Simulation summary

benzotriazole adsorbed on bare Ir(111), non-dissociative adsorption, θ = 0.98 nm⁻² | rev-vdW-DF2 | shortest bond length between an C atom of the adsorbate and an Ir atom of the surface: 2.15 angstrom